We ran r2SCAN ΔSCF on r2SCAN+rVV10 geometries on a C atom (bonded to 3 H and N; one of 2 alike) of intact adsorbed HNMe2 on clean (0001) surface of ruthenium (areal coverage of 0.99 per square nanometer) (remark: its lab check passed, but had no case like this) and found that its C 1s binding energy (referenced to the Fermi level, calibrated to one measured line) is 285.58 eV.
We ran PBEsol ΔSCF on r2SCAN+rVV10 geometries on a C atom (bonded to 2 H, C and S) of intact adsorbed EtSH on dried amorphous SiO2, with strained, exposed Si and 1.4 free OH per nm² (coverage 0.69 per nm²) (remark: its lab check passed, but had no case like this; one small patch, and a learned potential made the glass; the surface is metastable, as it has a lower form; at best metastable, as a reacted form is lower) and found that its binding energy Eb of the carbon 1s level with respect to the vacuum level of the surface without adsorbates (calibrated to one measured line) is 292.28 eV.
We ran PBEsol ΔSCF on r2SCAN+rVV10 geometries on a C atom (bonded to O and Ru, and to 2 Mo of the surface) of intact adsorbed RuCpEt(CO)2 on clean (110) surface of molybdenum (areal coverage of 0.89 per square nanometer) (remark: its lab check passed, but had no case like this) and found that its C 1s binding energy (referenced to the Fermi level, calibrated to one measured line) is 284.94 eV.
When a C atom (bonded to 2 H, C and Ga; C-C 1.53 Å, C-Ga 2.00 Å) of intact adsorbed GaEt3 on bare monoclinic HfO2(-111) (coverage 0.76 per nm²) is calculated with PBEsol ΔSCF on r2SCAN+rVV10 geometries (remark: its lab check passed, but had no case like this), the binding energy Eb of the carbon 1s level with respect to the vacuum level of the surface without adsorbates (calibrated to one measured line) is 288.79 eV.
We ran r2SCAN ΔSCF on r2SCAN+rVV10 geometries on a C atom (in C12H31N4W; bonded to 3 H and N; 0.6 Å above the adsorbate-free surface's top heavy atom; one of 3 alike) of reacted W(NtBu)2(NMe2)2 (turned into C12H31N4W (with H from the slab, on O)) on a-Al₂O₃ functionalized with OH at 7.2 groups/nm² (areal coverage of 0.45 per square nanometer) (remark: its lab check passed, but had no case like this; one small patch, and a learned potential made the glass; the surface is metastable, as it has a lower form; other products may be lower) and found that its binding energy Eb of the carbon 1s level with respect to the vacuum level of the surface without adsorbates (calibrated to one measured line) is 290.61 eV.
We ran PBEsol ΔSCF on r2SCAN+rVV10 geometries on a C atom (in C3H6O2; bonded to 2 O and C, and to Si of the surface) of reacted EtCOOH (inserted into a surface Si-Si bond) on H-covered Si(100)-p(2×1) with all dimers doubly occupied (one H per dimer Si) (areal coverage of 0.85 per square nanometer) (remark: other products may be lower) and found that its binding energy Eb of the carbon 1s level with respect to the vacuum level of the surface without adsorbates (calibrated to one measured line) is 291.86 eV.
When a C atom (in C5CrO5; bonded to O and Cr, and to 2 Ru of the surface) of reacted Cr(CO)6 (split into C5CrO5 (on Al and Ru) and CO (on Al and Ru)) on bare RuAl(110) (coverage 1.00 per nm²) is calculated with r2SCAN ΔSCF on r2SCAN+rVV10 geometries (remark: its lab check passed, but had no case like this; other products may be lower), the C 1s binding energy (referenced to the Fermi level, calibrated to one measured line) is 285.20 eV.
We ran PBEsol ΔSCF on r2SCAN+rVV10 geometries on a C atom (bonded to 2 H, O and C) of intact adsorbed EtOH on bare Ir(111) (coverage 0.98 per nm²) and found that its C 1s binding energy (referenced to the Fermi level, calibrated to one measured line) is 285.90 eV.